First-principles data

BaGaON (space group Pca21) was studied in HSE06, where its theoretical least direct gap equals 3.06 eV and its theoretical band gap with spin-orbit coupling equals 3.05 eV.